* Si28B6P4O75 glass (a borophosphosilicate with Si, B and P in the atomic proportions 14:3:2), reaction P-O + HCl → P-Cl + H-O of one molecule with one P-O bond, precursor complex for attack on P bonded to 4 O at one representative 1.56 Å bond, leaving O bonded to 1 P and 1 Si, 147° bond angle at that O: r2SCAN+rVV10 (remark: the glass is a bond-switching model) Bader charge of the attacked P 3.79 e, Bader charge of the leaving O -1.63 e, Bader charge of the molecule's Cl -0.46 e, Bader charge of the transferred H 0.43 e
* phosphorus-doped oxide (PSG) with 1 P per 8 Si (Si32P4O74 cell), reaction P-O + H2S → P-SH + H-O of one molecule with one P-O bond, at one 1.55 Å bond picked as typical, with the attacked P bonded to 4 O, and the leaving O to 1 P and 1 Si at an angle of 152° to the bond, before the molecule comes: r2SCAN+rVV10 (remark: the glass is a bond-switching model) Bader charge of the attacked P 3.78 e, Bader charge of the leaving O -1.61 e